DFT results

At the rev-vdW-DF2 level, a bilayer of WSSe (Se-W-S from the bottom) on WSe2 sliding from AbA BcB to AbA CaC stacking (sites lettered from the bottom, anions in capitals, strained to a common lattice) (remark: not checked against measurements) shows a lattice parameter a of 3.265 angstrom, a change in the potential step ΔV = V(vacuum above) − V(vacuum below) of 92.4 mV and a half the magnitude of the change in 2D out-of-plane polarization on switching of 0.409 pC/m.

According to DD-RSH-CAM, Br on the Ge site (Br_Ge) in GeSi3 (No. 115) (an ordered alloy) (remark: a further charge may be stable; this method missed its lab check) has a lowest thermodynamically stable charge state of 0.00 e.

According to PBEsol on rescaled r2SCAN geometries, H_i migration in Hf (hafnium) (No. 194) (remark: the same calculation in r2SCAN missed its lab check on activation energies) has a migration barrier for 3D diffusion without ZPE correction of 0.48 eV and a 3D diffusion barrier with r2SCAN zero-point correction of 0.47 eV.

At the rev-vdW-DF2 level, a single Al dopant replacing a host atom 0.3 Å under the Ru(10-11) surface shows a vertical position of Al above the clean surface's outermost atoms of -0.13 angstrom, an Al off-centering distance of 0.17 angstrom, a shortest Al–Ru distance of 2.64 angstrom, a q_Bader(Al) of 1.46 e and a Δr_max (host atoms) of 0.08 angstrom.

According to r2SCAN+rVV10//rev-vdW-DF2, CH2NH2 adsorbed on Al/Rh-terminated RhAl(110) (remark: the same calculation in rev-vdW-DF2 missed its lab check) has a formation energy relative to CH4(g), NH3(g) and H2(g) of 0.69 eV.

According to r2SCAN+rVV10, the etch step (*Si)(*SiF)SiF2 + HF(g) → (*Si)SiF3 + *SiHF (HF breaking the Si-Si chain bond; once the site has reacted with 1 F2) on fluorine-terminated silicon (110) with one Si-F bond per top-layer atom (1.25 nm² cell) (remark: this method missed its lab check on barriers) has a ΔE‡ relative to the adsorbed reactants of 1.51 eV, a saddle-point energy relative to the separated-reactant asymptote of 1.19 eV, an activation energy of the reverse reaction of 2.33 eV and an effective barrier (largest energy rise from an earlier to a later state along the pathway) of 1.51 eV.

According to optB88-vdW//rev-vdW-DF2, the reaction C6H6* + O* → cyclo[CCHCHCHCHCH]* + OH* on W(110) (remark: the same calculation in rev-vdW-DF2 missed its lab check) has an activation energy Ea (reference: reactants adsorbed separately) of 1.54 eV.

According to r2SCAN+rVV10//rev-vdW-DF2, the reaction MoO2Cl2* → MoO2Cl* + Cl* on Si-terminated tetragonal MoSi2(112) precovered with 8.1 Cl per nm² (1.24 nm² cell) (remark: the same calculation in rev-vdW-DF2 missed its lab check on clean surfaces' barriers; the layer has a lower arrangement that the search missed; the surface itself rearranges; the layer rearranges into a higher form than its reference, and a lower one may exist; may include a further rebuilding of the surface; no saddle was found on the path) has a peak energy of the proposed reaction pathway with respect to the gaseous reactant of -0.81 eV and an E_top − E_top(clean surface) for the proposed reaction path, both vs. gas phase of 2.46 eV.

According to rev-vdW-DF2 on r2SCAN+rVV10 geometries, the reaction Si-H + HF → Si-F + H2 of one molecule with one Si-H bond in silicon (amorphous, hydrogenated, 10 at.% H, cell formula H12Si108) (at one 1.5 Å bond picked as typical, with the attacked Si bonded to H at 1.50, Si at 2.30, Si at 2.30 and Si at 2.36 Å, and the leaving H to 1 Si) (remark: the same calculation in r2SCAN+rVV10 missed its lab check on reaction energies; a learned potential made the glass; some cells of the glass have a lower form) has a reaction energy ΔE (from the isolated molecule and bare glass, byproduct released as gas, negative if favorable) of -0.95 eV.

At the HSE06 hybrid DFT level, C on S's site in free-standing monolayer GeS (puckered) (remark: a charge is only barely stable; such values missed their lab check) shows a (+/0) donor level above the valence band of 0.01 eV, a (+/0) donor level below the conduction band of 2.44 eV and a vacuum-aligned ε(+1/0) of -5.58 eV.

At the B2GP-PLYP-D3(BJ)//ωB97X-D3(BJ) level, the gas-phase dissociative ionization e⁻ + InCl3(NMe3) → InCl3⁺ + NMe3 + 2 e⁻ (remark: not checked against measurements) shows a minimum energy thermochemically required for the reaction at 0 K of 12.67 eV.

According to HSE06 hybrid DFT, C on the O site (C_O) in rocksalt magnesium oxide (charge +2, spin 1, about C2v symmetry, nucleus: O with 6 Mg at 1.92 to 2.16 Å, 3.11 Å from the atom with the most spin, mean of 2 alike) (remark: this charge is never the stable one) has a principal component of A(¹⁷O) with the smallest absolute value of -1.54 MHz, a principal component of A(¹⁷O) with the second-largest magnitude of -1.56 MHz, a ¹⁷O principal hyperfine coupling constant (largest in magnitude) of -7.36 MHz and a core contribution to the ¹⁷O Fermi contact term of 1.40 MHz.

According to rev-vdW-DF2//r2SCAN+rVV10, the reaction O-Hf(MeCp)2(OMe)* + H2S → O-Hf(MeCp)2(SH)* + MeOH (co-reactant's ligand exchange; following O-H* + Hf(MeCp)2Me(OMe) → O-Hf(MeCp)2(OMe)* + CH4; the grafted Hf is bonded to one O of the surface) on α-cristobalite SiO2(101) terminated by 4.9 non-geminal single silanol groups per nm² (1.63 nm² cell) (remark: not checked against measurements) has an adsorption energy of the reactant before it reacts (negative values mean binding) of -0.43 eV, a reaction energy ΔE, separated reactants → separated products of 0.20 eV, an E_rxn at the most stable site found (separated products vs. separated reactants) of 0.14 eV, an E(adsorbed products) − E(separated reactants), before desorption of -0.37 eV and an E_des of the gaseous product of 0.57 eV.

According to r2SCAN-D4//PBE0-D3(BJ), the gas-phase reaction TaF4(OEt) → TaF4(OH) + C2H4 (remark: not checked against measurements) has a ΔrH(298 K) of 78.4 kJ/mol.

According to rev-vdW-DF2, the HfSe2 (top)/GaSe (bottom) bilayer with antiparallel alignment and AbbA CbA stacking (sites lettered from the bottom, anions in capitals, strained to a common lattice) (remark: not checked against measurements) has a potential step (top vacuum minus bottom vacuum) of -44.8 mV, an interlayer shear frequency ωS in the rigid-layer model of 14.9 1/cm and an interlayer breathing mode of rigid layers of 26.3 1/cm.

At the PBEsol + defect scattering theory level, off-center N on the Nb site in NbSi2 (niobium disilicide) (No. 180) (remark: not checked against measurements) shows an average residual resistivity per at.% over crystal directions, dilute limit of 68.8 μΩ cm per at.%.

At the r2SCAN meta-GGA level, a V_O with two trapped H atoms in a-InGaZnO4 quenched at 270 K/ps (8 sampled sites that can trap electrons, Fermi level at the conduction band minimum) (remark: a learned potential made the glass; not checked against measurements) shows a site fraction with stable q = +2 of 100 %.

At the DFT (PBEsol) level, off-center O on the Si site in Rh2Si (No. 62) (remark: not checked against measurements) shows a formation energy above that of the most favorable O site, at the Rh-rich extreme where the formation energy of a native defect falls to zero of 0.00 eV, a formation energy above that of the most favorable O site, at the Si-rich extreme where the formation energy of a native defect falls to zero of 3.19 eV and an E_f − E_f,min for O sites at mid-range chemical potentials of 1.12 eV.

At the r2SCAN+rVV10 level, the (11-20)-plane 180° domain wall of wz-AlP (the armchair inversion boundary) (remark: this method missed its lab check) shows an expansion normal to the domain wall of 7 pm.

According to rev-vdW-DF2, the band of the umbrella of CH3 bonded to N (mixed with the antisymmetric deformation of CH3 bonded to N; the lower in wavenumber of 2 such; one mode per cell) at the reacting site after the step SiMe3(NMe2) → SiMe3* + NMe2* on bare AlN(10-10) (0.9 nm² cell) (remark: the product may have lower forms) has a harmonic normal-mode frequency of 1362 1/cm.

According to r2SCAN+rVV10, the band of the O-C stretch of C bonded to Mo and O (the lower in wavenumber of 2 such; one mode per cell) at the reacting site after the step Mo(CO)6 → Mo(CO)5* + CO on hydroxylated monoclinic HfO2(-111), with 2.3 terminal OH and 2.3 bridging OH per nm² (1.3 nm² cell) (remark: not checked against measurements; the product may have lower forms) has an infrared intensity per cell for polarization perpendicular to the surface of 34 km/mol.

According to RPBE//rev-vdW-DF2, the reaction of adsorbed MoCl5 with adsorbed SiH3 to form adsorbed MoCl4 and SiH3Cl on Mo(321) (remark: this method puts whole depositions too far uphill) has a ΔE_rxn (species adsorbed separately) of 0.56 eV.

At the rev-vdW-DF2 level, solid Hf(C5Me5)(BH4)2Cl (molecular crystal, space group P21/c, 4 formula units per primitive cell, hypothetical packing copied from the Zr analogue) shows a mass density of 1.854 g/cm3 and a unique-axis lattice constant of 14.373 angstrom.

At the harmonic transition-state theory on r2SCAN+rVV10//rev-vdW-DF2 level, the reaction Al(EtCp)(CH3)2* → Al(CH3)2* + (EtCp)* on Al-terminated RuAl(100) (remark: the same calculation in rev-vdW-DF2 missed its lab check on barriers) shows a log10 of the forward rate coefficient in s⁻¹ at 200 °C of 6.2, a log10 of the forward rate coefficient in s⁻¹ at 300 °C of 7.3, a log10 of the forward rate coefficient in s⁻¹ at 400 °C of 8.0, a 300 °C reverse rate constant per site at unit coverages, log10(k/s⁻¹) of 7.6 and a log10 of the reactive uptake coefficient per gas-surface collision at T = 300 °C of 0.0.